Calculated properties

We ran PBE on a sheet of PtPdSe2S2 (uniaxially strained by +0.5% along a shortest lattice vector) and found that its energy relative to the unstrained cell is 0.135 meV/atom and its uniaxial stress, positive in tension is 0.262 N/m.

When ordered In0.75Al0.25N (C2/m, No. 12) (uniaxial [010] strain of +2%, laterally clamped) is calculated with PBE, the energy relative to the unstrained cell is 4.467 meV/atom and the uniaxial stress, positive in tension is 6.099 GPa.

When TaRu (P4/mmm, No. 123) (+1% (001) biaxial strain) is calculated with MACE-MPA-0 (machine-learned potential), the energy relative to the unstrained cell is 3.291 meV/atom and the mean in-plane stress, positive in tension is 3.111 GPa.

We ran PBEsol on ZnIn2Se4 (I-4) (-2% biaxial strain in the (001) plane) and found that its energy relative to the unstrained cell is 3.702 meV/atom and its mean in-plane stress, positive in tension is -1.152 GPa.

When PbSnS2 (Cm) (-1.5% biaxial strain in the (010) plane) is calculated with PBEsol, the energy relative to the unstrained cell is 4.096 meV/atom and the mean in-plane stress, positive in tension is -1.760 GPa.

When rhombohedral barium metatitanate (+1.6% uniaxial deformation along [0001]) is calculated with PBE, the energy relative to the unstrained cell is 1.814 meV/atom and the uniaxial stress, positive in tension is 2.817 GPa.

When ZnSiO3 (zinc metasilicate) (Imm2, No. 44) (-2% (010) biaxial strain) is calculated with rigid-ion Morse (force field), the energy relative to the unstrained cell is 10.19 meV/atom and the mean in-plane stress, positive in tension is -9.344 GPa.

We ran PET-OMat-S (machine-learned potential) on ordered Ge2.5Si0.5N4 (R-3m, No. 166) (-2.4% (0001) biaxial strain) and found that its energy relative to the unstrained cell is 22.55 meV/atom and its mean in-plane stress, positive in tension is -15.99 GPa.

When In3GaPSb2As (Pmm2, No. 25) (-1% uniaxial deformation along [001]) is calculated with PBEsol, the energy relative to the unstrained cell is 0.456 meV/atom and the uniaxial stress, positive in tension is -0.482 GPa.

We ran rigid-ion Morse (force field) on MgZnO2 (R-3m) (+1% uniaxial strain along [11-20], other dimensions held) and found that its energy relative to the unstrained cell is 0.917 meV/atom and its uniaxial stress, positive in tension is 3.124 GPa.

When CdHgAsI (R3m, No. 160) (-1% (0001) biaxial strain) is calculated with PBE, the energy relative to the unstrained cell is 1.853 meV/atom and the mean in-plane stress, positive in tension is -0.809 GPa.

We ran Tersoff (force field) on ordered Si0.5Ge0.5 (Pmma, No. 51) (uniaxial [001] strain of -2.4%, laterally clamped) and found that its energy relative to the unstrained cell is 5.450 meV/atom and its uniaxial stress, positive in tension is -3.458 GPa.

When TiBi2AlO6 (R3, No. 146) (shear strain of +2.25% between the [11-20] and [0001] directions) is calculated with PET-OMat-S (machine-learned potential), the energy relative to the unstrained cell is 0.866 meV/atom and the shear stress is 1.007 GPa.

When BaHfZn2 (P4/mmm, No. 123) (-1% uniaxial deformation along [110]) is calculated with SevenNet-l3i5 (machine-learned potential) (remark: doubtful: it relaxed to a cell whose proportions differ from the given one's by over 8%), the energy relative to the unstrained cell is 0.647 meV/atom and the uniaxial stress, positive in tension is -0.842 GPa.

When 2H-copper aluminum dioxide (+2.4% biaxial strain parallel to (0001), zero out-of-plane strain) is calculated with rigid-ion Morse (force field), the energy relative to the unstrained cell is 13.16 meV/atom and the mean in-plane stress, positive in tension is 8.462 GPa.

We ran PET-OMat-S (machine-learned potential) on Ag2CuIn (P3m1) (+6.75% shear strain between [11-20] and [0001]) and found that its energy relative to the unstrained cell is 8.502 meV/atom and its shear stress is 2.123 GPa.

When TiIr3O8 (Cmmm, No. 65) (-2% uniaxial deformation along [001]) is calculated with SevenNet-0 (machine-learned potential), the energy relative to the unstrained cell is 2.469 meV/atom and the uniaxial stress, positive in tension is -3.474 GPa.

We ran EAM (force field) on Fe7Pt8Ni (Cmmm) (-3% biaxial strain in the (001) plane) and found that its energy relative to the unstrained cell is 20.16 meV/atom and its mean in-plane stress, positive in tension is -8.253 GPa.

We ran CHGNet 0.3.0+D3(BJ) (machine-learned potential) on AlN (aluminium nitride) (F-43m, No. 216) (uniaxial [001] strain of +2%, laterally clamped) and found that its energy relative to the unstrained cell is 3.358 meV/atom and its uniaxial stress, positive in tension is 5.256 GPa.

We ran PET-MAD-S 1.6 (machine-learned potential) on Ba2PbGeF12 (C2/m, No. 12) (-1.5% uniaxial deformation along [010]) and found that its energy relative to the unstrained cell is 0.618 meV/atom and its uniaxial stress, positive in tension is -0.903 GPa.

When ordered MnS0.5Se0.5 (P3m1, No. 156) (+0.8% (10-10) biaxial strain) is calculated with PET-OMat-S (machine-learned potential) (remark: not the ground state), the energy relative to the unstrained cell is 0.741 meV/atom and the mean in-plane stress, positive in tension is 0.637 GPa.

We ran PET-OMAD-S (machine-learned potential) on TiCrC2 (R-3m, No. 166) (-1.5% (11-20) biaxial strain) and found that its energy relative to the unstrained cell is 6.888 meV/atom and its mean in-plane stress, positive in tension is -8.405 GPa.

We ran MACE-MPA-0 (machine-learned potential) on Th3Tl5 (Cmcm, No. 63) (+1% (001) biaxial strain) and found that its energy relative to the unstrained cell is 1.721 meV/atom and its mean in-plane stress, positive in tension is 0.927 GPa.

We ran PBE on 4H-carborundum (-1.2% (0001) biaxial strain) and found that its energy relative to the unstrained cell is 5.701 meV/atom and its mean in-plane stress, positive in tension is -7.338 GPa.

When NbMo5 (Cmmm, No. 65) (+2% biaxial strain parallel to (001), zero out-of-plane strain) is calculated with PBEsol (remark: doubtful), the energy relative to the unstrained cell is 21.13 meV/atom.

When ordered Sn0.25Ge0.375Si0.375 (Cm, No. 8) (+0.8% uniaxial deformation along [001]) is calculated with GFN1-xTB (tight binding), the energy relative to the unstrained cell is 0.380 meV/atom and the uniaxial stress, positive in tension is 0.632 GPa.

We ran SevenNet-0 (machine-learned potential) on Ti2CoCu (P4/mmm) (-1% biaxial strain in the (100) plane) and found that its energy relative to the unstrained cell is 0.119 meV/atom and its mean in-plane stress, positive in tension is -0.147 GPa.

We ran PET-OMAD-S (machine-learned potential) on TiO2 (titanium(IV) oxide) (Fd-3m, No. 227) (+1.5% (001) biaxial strain) and found that its energy relative to the unstrained cell is 2.035 meV/atom and its mean in-plane stress, positive in tension is 0.903 GPa.

We ran PET-OMat-S (machine-learned potential) on W (Im-3m) (-4.5% biaxial strain in the (001) plane) and found that its energy relative to the unstrained cell is 114.0 meV/atom and its mean in-plane stress, positive in tension is -25.02 GPa.

We ran PBE on FeTeS (P21/c, No. 14) (-1% uniaxial deformation along [010]) and found that its energy relative to the unstrained cell is 1.095 meV/atom and its uniaxial stress, positive in tension is -2.072 GPa.

We ran vdW-DF-cx on wurtzite indium mononitride (+1.5% uniaxial deformation along [1-100]) and found that its energy relative to the unstrained cell is 1.489 meV/atom and its uniaxial stress, positive in tension is 2.170 GPa.

We ran PET-OMAD-S (machine-learned potential) on NaZnP (P4/nmm, No. 129) (-3% uniaxial deformation along [001]) and found that its energy relative to the unstrained cell is 3.640 meV/atom and its uniaxial stress, positive in tension is -2.180 GPa.